Calculated properties

When a W(i) center in gallium monoarsenide (GaAs) (charge +2, spin 1, about C3v symmetry, nucleus: As with 4 Ga at 2.38 to 2.47 Å, 5.07 Å from the atom with the most spin, mean of 3 alike) is calculated with r2SCAN on HSE06 geometries (remark: the isotropic part lacks core polarization; in a test radical the isotropic part was over 25% off the all-electron value), the ⁷⁵As isotropic hfcc is 18.0 MHz and the ⁷⁵As anisotropic HFCC (A∥ − A_iso)/2 is 3.95 MHz.